Compound & System & Method & Remark & Transition level above valence band of amorphous ZrO2 (+2/0) [eV] \\
\hline
an O vacancy near the interface of amorphous ZrO2 on amorphous Al2O3 & 0.1 Å into the amorphous Al2O3 from interface 1, at a site bonded to 2 Al + 1 Zr & HISS & one site in one model; includes a wider rearrangement of the stack; not converged with the cell's size; a lower structure may be missing; the same calculation in HSE06 missed its lab check & 4.74 \\